Simulation summary

Compound & Symmetry & System & Method & Density of states within about 0.4 eV of the Fermi level [states/eV per atom] \\
\hline
NbMoSSe3 & P3m1 & - & optB88-vdW & 0.393 \\
rock-salt CHf & - & - & revPBE & 0.139 \\
monoclinic GeHfSi$_3$Ti & C2 & - & DFT-PBE & 0.343 \\
NbSiAs & P4/nmm & Ge substituting for Si, 1 in 8 & DFT-PBE & 0.236 \\
SnSi2 & Cm & P substituting for Si (site 6 of 8), 4.17% P & DFT-r2SCAN & 0.123 \\
L10 AgPd & - & - & PBE+SOC & 0.542 \\
tetragonal HV$_2$ & I4$_1$/amd & - & DFT-r2SCAN & 0.650 \\
trigonal Al$_2$C$_2$NbTi$_3$ & P3m1 & F substitutional on C (next to 3 Nb and 3 Ti), 1 in 8 & DFT-PBE & 0.439 \\